Computed values

PET-OMat-S (machine-learned potential) run on VCrNi12In2 [I4/mmm] finished: Hill-averaged shear modulus GH = 81.86 GPa, modulus of elasticity (Hill average) = 212.7 GPa, c11 = 315.8 GPa, c12 = 78.36 GPa, c13 = 137.6 GPa, c33 = 246.9 GPa
PET-OMat-S (machine-learned potential) run on Pt5Zn [P4/mmm] finished: Hill-averaged shear modulus GH = 56.04 GPa, modulus of elasticity (Hill average) = 154.8 GPa, c11 = 326.4 GPa, c12 = 134.9 GPa, c13 = 195.5 GPa, c33 = 258.7 GPa
PET-OMat-S (machine-learned potential) run on MnGa2SbO8 [Cmmm] finished: Hill-averaged shear modulus GH = 58.91 GPa, modulus of elasticity (Hill average) = 158.5 GPa, ν_VRH = 0.345, longitudinal wave speed cL in a polycrystal = 6.602 km s⁻¹, polycrystalline transverse sound velocity = 3.211 km s⁻¹, Debye characteristic temperature from elastic data = 486.6 K
EAM (force field) run on PtCoAl [P6_3/mmc] finished: Hill-averaged shear modulus GH = 22.02 GPa, modulus of elasticity (Hill average) = 62.93 GPa, ΔE relative to C2/m = 125.2 meV atom⁻¹, ν_VRH = 0.429, longitudinal wave speed cL in a polycrystal = 3.914 km s⁻¹, polycrystalline transverse sound velocity = 1.379 km s⁻¹
MACE-MPA-0 (machine-learned potential) run on TaW8 [I4/mmm] finished: Hill-averaged shear modulus GH = 144.2 GPa, modulus of elasticity (Hill average) = 381.6 GPa, c11 = 580.5 GPa, c12 = 248.8 GPa, c13 = 249.7 GPa, c33 = 581.8 GPa
DFT (PBEsol) run on AuGaSe2 [R-3m] finished: Hill-averaged shear modulus GH = 13.03 GPa, modulus of elasticity (Hill average) = 36.52 GPa, c11 = 72.65 GPa, c12 = 32.81 GPa, c13 = 43.53 GPa, c33 = 258.3 GPa
SevenNet-l3i5 (machine-learned potential) run on Co3Fe [Pmmn] finished: Hill-averaged shear modulus GH = 82.79 GPa, modulus of elasticity (Hill average) = 214.3 GPa, ν_VRH = 0.294, longitudinal wave speed cL in a polycrystal = 5.576 km s⁻¹, polycrystalline transverse sound velocity = 3.010 km s⁻¹, Debye characteristic temperature from elastic data = 455.8 K
PET-OMAD-S (machine-learned potential) run on Ti4TaC5 [I4/m] finished: Hill-averaged shear modulus GH = 169.8 GPa, modulus of elasticity (Hill average) = 417.8 GPa, c11 = 523.9 GPa, c12 = 139.1 GPa, c13 = 108.5 GPa, c33 = 563.8 GPa
PET-OMat-S (machine-learned potential) run on Ti4MoRu3 [P4/mmm] finished: Hill-averaged shear modulus GH = 81.06 GPa, modulus of elasticity (Hill average) = 214.0 GPa, c11 = 345.5 GPa, c12 = 132.3 GPa, c13 = 121.8 GPa, c33 = 340.0 GPa
Stillinger-Weber (force field) run on CdHgZnSe3 [P3m1], in the unit cell of CdHgZnS3 finished: Hill-averaged shear modulus GH = 27.84 GPa, modulus of elasticity (Hill average) = 75.21 GPa, c11 = 113.3 GPa, c12 = 59.48 GPa, c13 = 68.11 GPa, c33 = 146.3 GPa
PET-OMat-S (machine-learned potential) run on YbSbO4 [I41/amd] finished: Hill-averaged shear modulus GH = 46.49 GPa, modulus of elasticity (Hill average) = 124.7 GPa, c11 = 211.3 GPa, c12 = 63.57 GPa, c13 = 92.97 GPa, c33 = 281.9 GPa
DFT (r2SCAN) run on K4ThS4 [C2/m] finished: Hill-averaged shear modulus GH = 11.09 GPa, modulus of elasticity (Hill average) = 28.56 GPa, ν_VRH = 0.288, longitudinal wave speed cL in a polycrystal = 3.607 km s⁻¹, polycrystalline transverse sound velocity = 1.969 km s⁻¹
MACE-MPA-0 (machine-learned potential) run on Mg2HgSSe2 [Cmc2_1] finished: Hill-averaged shear modulus GH = 16.28 GPa, modulus of elasticity (Hill average) = 43.72 GPa, ν_VRH = 0.342, longitudinal wave speed cL in a polycrystal = 3.893 km s⁻¹, polycrystalline transverse sound velocity = 1.906 km s⁻¹, Debye characteristic temperature from elastic data = 212.2 K
PET-OMat-S (machine-learned potential) run on UPt4Ag [F-43m] finished: Hill-averaged shear modulus GH = 87.37 GPa, modulus of elasticity (Hill average) = 225.2 GPa, c11 = 262.4 GPa, c12 = 135.5 GPa, c44 = 108.2 GPa, ν_VRH = 0.289
EAM (force field) run on CoPdCu [Imm2] finished: Hill-averaged shear modulus GH = 46.38 GPa, modulus of elasticity (Hill average) = 126.0 GPa, ν_VRH = 0.358, longitudinal wave speed cL in a polycrystal = 4.595 km s⁻¹, polycrystalline transverse sound velocity = 2.160 km s⁻¹, Debye characteristic temperature from elastic data = 309.9 K
DFT (r2SCAN) run on InGa3AsBi3 [Amm2] finished: Hill-averaged shear modulus GH = 22.07 GPa, modulus of elasticity (Hill average) = 56.99 GPa, ν_VRH = 0.291, longitudinal wave speed cL in a polycrystal = 3.305 km s⁻¹, polycrystalline transverse sound velocity = 1.795 km s⁻¹, Debye characteristic temperature from elastic data = 189.6 K
MACE-MPA-0 (machine-learned potential) run on Mg2PdO4 [Cmmm] finished: Hill-averaged shear modulus GH = 54.85 GPa, modulus of elasticity (Hill average) = 139.8 GPa, ν_VRH = 0.274, longitudinal wave speed cL in a polycrystal = 6.219 km s⁻¹, polycrystalline transverse sound velocity = 3.469 km s⁻¹, Debye characteristic temperature from elastic data = 510.9 K
MACE-MPA-0 (machine-learned potential) run on Rb2CdGeTe4 [I-42m] finished: Hill-averaged shear modulus GH = 3.47 GPa, modulus of elasticity (Hill average) = 9.55 GPa, c11 = 17.04 GPa, c12 = 9.94 GPa, c13 = 4.41 GPa, c33 = 48.80 GPa
PET-OMat-S (machine-learned potential) run on Ru3Ir2NiAl2 [P4/mmm] finished: Hill-averaged shear modulus GH = 134.8 GPa, modulus of elasticity (Hill average) = 339.2 GPa, c11 = 448.9 GPa, c12 = 109.1 GPa, c13 = 178.8 GPa, c33 = 292.6 GPa
PET-OMat-S (machine-learned potential) run on Ag5Zn2 [P-1] finished: Hill-averaged shear modulus GH = 17.97 GPa, modulus of elasticity (Hill average) = 50.47 GPa, ν_VRH = 0.404, longitudinal wave speed cL in a polycrystal = 3.452 km s⁻¹, polycrystalline transverse sound velocity = 1.386 km s⁻¹, Debye characteristic temperature from elastic data = 181.8 K
PET-OMAD-S (machine-learned potential) run on CaTaN2 [I4_1/amd] finished: Hill-averaged shear modulus GH = 121.9 GPa, modulus of elasticity (Hill average) = 306.2 GPa, c11 = 447.9 GPa, c12 = 92.58 GPa, c13 = 84.62 GPa, c33 = 462.8 GPa
PET-OMat-S+D3(BJ) (machine-learned potential) run on Al3TeSe2 [C2/m] finished: Hill-averaged shear modulus GH = 13.60 GPa, modulus of elasticity (Hill average) = 33.86 GPa, ν_VRH = 0.245
DFT (r2SCAN) run on NaAg2VS3Se [Cm] finished: Hill-averaged shear modulus GH = 4.41 GPa, modulus of elasticity (Hill average) = 12.01 GPa, ν_VRH = 0.361, longitudinal wave speed cL in a polycrystal = 2.562 km s⁻¹, polycrystalline transverse sound velocity = 1.193 km s⁻¹
SevenNet-l3i5 (machine-learned potential) run on BaSrMgGa2P4 [Cm] finished: Hill-averaged shear modulus GH = 21.42 GPa, modulus of elasticity (Hill average) = 55.79 GPa, ν_VRH = 0.302, longitudinal wave speed cL in a polycrystal = 4.315 km s⁻¹, polycrystalline transverse sound velocity = 2.298 km s⁻¹, Debye characteristic temperature from elastic data = 267.6 K
MACE-MPA-0 (machine-learned potential) run on Sr2LiAuIn4 [Amm2] finished: Hill-averaged shear modulus GH = 14.14 GPa, modulus of elasticity (Hill average) = 37.16 GPa, ν_VRH = 0.314, longitudinal wave speed cL in a polycrystal = 2.815 km s⁻¹, polycrystalline transverse sound velocity = 1.467 km s⁻¹, Debye characteristic temperature from elastic data = 163.9 K
PET-OMat-S (machine-learned potential) run on CCrMo [P3m1] finished: Hill-averaged shear modulus GH = 114.5 GPa, modulus of elasticity (Hill average) = 295.8 GPa, c11 = 429.3 GPa, c12 = 119.6 GPa, c13 = 158.6 GPa, c33 = 402.8 GPa
SevenNet-l3i5+D3(BJ) (machine-learned potential) run on Cd4Ga6O12S [I-43m] finished: Hill-averaged shear modulus GH = 24.91 GPa, modulus of elasticity (Hill average) = 68.59 GPa, c11 = 120.2 GPa, c12 = 79.37 GPa, c44 = 28.46 GPa, ν_VRH = 0.377
MACE-MPA-0 (machine-learned potential) run on Fe6PtPd [C2/m], C2/m ordering finished: Hill-averaged shear modulus GH = 42.01 GPa, modulus of elasticity (Hill average) = 115.5 GPa, maximum phonon frequency at Γ (simulation cell) = 207.7 cm⁻¹, ν_VRH = 0.374, longitudinal wave speed cL in a polycrystal = 4.541 km s⁻¹, polycrystalline transverse sound velocity = 2.036 km s⁻¹
MACE-MPA-0 (machine-learned potential) run on Fe3CoNi4 [C2/m] finished: Hill-averaged shear modulus GH = 93.12 GPa, modulus of elasticity (Hill average) = 240.4 GPa, ν_VRH = 0.291, longitudinal wave speed cL in a polycrystal = 6.114 km s⁻¹, polycrystalline transverse sound velocity = 3.320 km s⁻¹, Debye characteristic temperature from elastic data = 491.0 K
PET-OMat-S (machine-learned potential) run on Tm2PdPtP2 [P-4m2] finished: Hill-averaged shear modulus GH = 34.26 GPa, modulus of elasticity (Hill average) = 92.50 GPa, c11 = 152.1 GPa, c12 = 72.07 GPa, c13 = 84.32 GPa, c33 = 140.1 GPa
MACE-MPA-0 (machine-learned potential) run on LaNi2SiN [Cmcm] finished: Hill-averaged shear modulus GH = 50.33 GPa, modulus of elasticity (Hill average) = 131.2 GPa, ν_VRH = 0.303, longitudinal wave speed cL in a polycrystal = 5.024 km s⁻¹, polycrystalline transverse sound velocity = 2.669 km s⁻¹, Debye characteristic temperature from elastic data = 368.2 K
PET-OMat-S (machine-learned potential) run on Mn5Fe [Cm] finished: Hill-averaged shear modulus GH = 98.35 GPa, modulus of elasticity (Hill average) = 250.8 GPa, ν_VRH = 0.275, longitudinal wave speed cL in a polycrystal = 6.070 km s⁻¹, polycrystalline transverse sound velocity = 3.380 km s⁻¹, Debye characteristic temperature from elastic data = 509.7 K